First-principles data

theta-aluminium oxide, point defect H_O (site 1 of 3), 4.17% H-doped
functional: DFT (PBEsol)
total spin moment m_s of the cell: 1 μ_B
maximum spin magnetic moment on a single atom: 0.097 μ_B

LaAt3 (space group Cmcm, no. 63)
functional: PET-MAD-S 1.6+D3(BJ) (machine-learned potential)
bulk modulus B_0: 25 GPa

PbFCl-type NdSeF
functional: DFT (PBEsol)
cell volume per atom: 18.7 Å³ per atom

Cd4Zn4S3Se5 (space group P3m1, no. 156), point defect Sb_Se (site 2 of 5), 1-in-15 replacement
functional: HSE06 hybrid DFT
calculated largest E_g near the Fermi energy: 0.869 eV
calculated E_gap (HOMO-LUMO): 0.000 eV

PbCdSnTe3(100) surface (space group Imm2, no. 44), t_film = 6.6 Å
functional: r2SCAN meta-GGA
E_vac − E_F: 4.51 eV

ScSbSe (space group P4/nmm), (110) surface, 5.4 Å film
functional: HSE06 hybrid DFT
remark: doubtful
E_vac − E_F: 3.33 eV

Sr3Pt7Zn2 (space group C2/m, no. 12), neutral point defect Zn_i, supercell of 48 atoms
functional: SOGGA
N(E) within ~0.4 eV of E_F: 0.428 states/eV per atom

ZrRu3C (space group Pm-3m, no. 221)
functional: r2SCAN+D3(BJ)
N(E) within ~0.4 eV of E_F: 0.308 states/eV per atom

chalcopyrite zinc tin diphosphide, point defect Fe_Sn, 1-in-8 replacement
functional: DFT (PBEsol)
remark: doubtful: the moment doesn't fit the electron count, so bands are partly filled on this k-mesh
calculated E_gap (HOMO-LUMO): 0.000 eV

Au6Zn8Sn (space group R-3), Co substituting for Zn (6-fold site), 1 in 16
functional: vdW-DF
N(E) within ~0.4 eV of E_F: 0.376 states/eV per atom
spin polarization ratio near the Fermi energy: -26.92 %
total spin moment m_s of the cell: 1.653 μ_B
maximum spin magnetic moment on a single atom: 1.669 μ_B

SrAuBi2, (100)-oriented film, thickness ≈ 7 Å, indices referred to the ordered cell, Ba substituted for the outermost Sr
functional: BEEF-vdW
E_vac − E_F: 3.34 eV

Cs2Tl3Cl5(010) surface (space group C2/m, no. 12), t_film = 9.1 Å
functional: optB88-vdW
electron affinity (EA): 1.63 eV